{"compound": "amorphous InGaZnO4 (cooled at 3 K/ps)", "system": "Zn atom (bonded to 4 O; 3.49 Å from the defect) at interstitial H (charge -1; as a hydroxyl; nearest metals Ga at 2.2 Å, In at 2.5 Å, Zn at 2.6 Å, Ga at 2.7 Å and Ga at 2.8 Å)", "method": "r2SCAN", "remark": "such values missed their lab check; a learned potential made the glass; it may ionize in a larger cell; metals trap two of the electrons, and in HSE06 such forms are almost never as stable as charge +1; includes a lasting rearrangement of the glass; the sign means little, as η is near 1", "⁶⁷Zn C_Q [MHz]": 30.6, "quadrupolar asymmetry": 0.91}